DFT results

## body-centered cubic Nb (110)/antifluorite Na2O (111) stack
r²SCAN+rVV10 with HSE06 band edges results
remark: this method failed a lab check: a barrier's change between two metals on one substrate
electron barrier: 2.36 eV
hole barrier: 1.23 eV

## MgO (001) (rock salt structure) covered by Os (0001)
r²SCAN+rVV10 results
remark: this method failed a lab check: a work of adhesion's change between two substrates
work of separation: 0.730 J/m²
work of adhesion (at most twice the metal's surface energy): 0.726 J/m²
contact angle: 143 degrees

## tetragonal AlGaAs2 (100) [zincblende (110)] on a trigonal Se (10-10) substrate
r²SCAN+rVV10 results
work of separation: 0.537 J/m²
shortest distance across: 2.39 Å
interface dipole: 0.368 eV

## F-43m GaAs(111)B on I4/mmm Ba2ZnN2(101), fit 4
r²SCAN+rVV10 results
work of separation: 1.62 J/m²
shortest distance across: 1.86 Å
interface dipole: 3.79 eV

## hexagonal InN (11-20)/B3 AlSb (110) heterojunction
r²SCAN+rVV10 with HSE06 band edges results
valence offset (film less substrate): -1.10 eV
conduction offset (film less substrate): -1.97 eV

## AlB2-type ThNi2 (10-11) on a hexagonal CaTa4O11 (11-20) substrate
r²SCAN+rVV10 results
remark: this method failed a lab check: work of separation
work of separation: 2.24 J/m²

## monolayer MoSSe (S side down) on Co(0001)
r²SCAN+rVV10 with HSE06 band edges results
remark: this method failed a lab check: a barrier's change between two contacts, against spectra
electron barrier: 0.560 eV
hole barrier: 1.39 eV

## cubic MgAg (100)/orthorhombic Ca2SiO4 (100) stack
r²SCAN+rVV10 with HSE06 band edges results
remark: this method failed a lab check: a barrier's change between two metals on one substrate
electron barrier: 1.23 eV
hole barrier: 4.70 eV

## Ga/Si (001) metal-semiconductor junction
r²SCAN results
interface energy: 0.928 J/m²

## orthorhombic Mg2SiO4 (101)/cubic MgAl2O4 (100) heterojunction, coincidence cell 2
r²SCAN+rVV10 with HSE06 band edges results
valence offset (film less substrate): 0.475 eV
conduction offset (film less substrate): -0.0136 eV

## Zr3GaC (Pm-3m)
r²SCAN results
formation energy: -0.62 eV per atom

## wurtzite-kesterite Ag2ZnSiS4 (010)/orthorhombic Ag3AsS4 (010) heterojunction
r²SCAN+rVV10 with HSE06 band edges results
valence offset (film less substrate): -0.180 eV
conduction offset (film less substrate): 1.21 eV

## Hf6Zn6N (Fd-3m)
r²SCAN results
shear modulus: 69 GPa
Young's modulus: 175 GPa

## F-43m ZnTe(110) on C2/c Ta2O5(100)
r²SCAN+rVV10 with HSE06 band edges results
valence offset (film less substrate): 3.33 eV
conduction offset (film less substrate): 0.680 eV

## single-layer SnO/NiAl (110) interface
r²SCAN+rVV10 with HSE06 band edges results
remark: this method failed a lab check: a barrier's change between two contacts, against spectra
electron barrier: 1.26 eV
hole barrier: 2.72 eV

## I4/mmm Li2CN2(101) on P63/mmc CaIn2P2(0001)
r²SCAN+rVV10 results
work of separation: 0.664 J/m²
shortest distance across: 2.29 Å
interface dipole: -2.17 eV